crystal	space group	case	theory	result
(0 0 1) LaPbO<sub>2</sub>Cl surface	P2<sub>1</sub>/m	slab thickness = 15.8 Å	HSE	E<sub>vac</sub> − E<sub>CBM</sub> 1.72 eV
(1 0 0) TiPt<sub>3</sub> surface	I4/mmm	slab thickness = 5.8 Å	r²SCAN	specific surface energy 2.50 J/m^2
(1 1 0) MnRhNiGa surface	F-43m	slab thickness = 6.2 Å	GGA-PBEsol	E<sub>vac</sub> − E<sub>F</sub> 4.72 eV
BaCa3Ge2	Pmc21	(110) surface, 8.6 Å film	HSE	specific surface energy 0.66 J/m^2
(11-20) InAl<sub>3</sub>P<sub>2</sub>Sb<sub>2</sub> surface	R3m	slab thickness = 4.2 Å	HSE	computed E<sub>gap</sub> 2.38 eV
MnFe<sub>5</sub>Ni<sub>6</sub>	P4/mmm	-	r²SCAN	mean density of states in a window of roughly ±0.4 eV centred on E<sub>F</sub> 0.637 states/eV per atom; spin polarization P close to the Fermi level -54.97 %; maximum spin magnetic moment on a single atom 3.652 μ_B
Hf<sub>3</sub>ZrS<sub>2</sub>Se<sub>6</sub>	-	neutral Hf vacancy defect (Vac<sub>Hf</sub>) (site 3 of 3) in a sheet, 36-site supercell	r²SCAN	IP 6.24 eV
(1 0 1) Ti<sub>4</sub>RuPd surface	P4/mmm	slab thickness = 11.7 Å	MVS	mean density of states in a window of roughly ±0.2 eV centred on E<sub>F</sub> 0.848 states/eV per atom